Simulation summary

[r2SCAN+rVV10] CaSc3Mg2 in P-6m2: magnetization M = 0.0 Bohr magnetons per atom
[DFT-r2SCAN] Al4CO4 in #9: magnetization M = 0.0 Bohr magnetons per atom
[DFT-r2SCAN] Mg2Ta3Mo2Si2N10 in #160 (remark: the magnetic order is undecided): magnetization M = 0.0 Bohr magnetons per atom
[DFT-r2SCAN] NiRh3Al5O in #115: magnetization M = 0.0 Bohr magnetons per atom
[r2SCAN+rVV10] GeNb2Te4 in #12: magnetization M = 0.0 Bohr magnetons per atom
[DFT-r2SCAN] Zr14Nb3C16O2 in P-3m1: magnetization M = 0.0 Bohr magnetons per atom
[r2SCAN+U] HgMn6O13 in #2 (remark: the magnetic order is undecided): magnetization M = 0.9 Bohr magnetons per atom
[rev-vdW-DF2] Cs3Li2MgPSeS in #31: magnetization M = 0.0 Bohr magnetons per atom
[DFT-r2SCAN] Ca4Al2Sb2Se3 in #164: magnetization M = 0.0 Bohr magnetons per atom
[DFT-r2SCAN] Ta3W2Ni4 in #139: magnetization M = 0.0 Bohr magnetons per atom
[r2SCAN+rVV10] chalcopyrite In0.5Al0.5As: magnetization M = 0.0 Bohr magnetons per atom
[DFT-r2SCAN] KMoS2 in #10: magnetization M = 0.0 Bohr magnetons per atom
[r2SCAN+rVV10] Ba2Y2Bi3 in #166 (remark: the magnetic order is undecided): magnetization M = 0.1 Bohr magnetons per atom
[DFT-r2SCAN] AgPbZn2(AsO4)3 in #15: magnetization M = 0.0 Bohr magnetons per atom
[r2SCAN+rVV10] ordered Li4Ba1.5Ca1.5Si2N6 in #12: magnetization M = 0.0 Bohr magnetons per atom
[r2SCAN+U] LiNiAlO4 in P4122: magnetization M = 0.0 Bohr magnetons per atom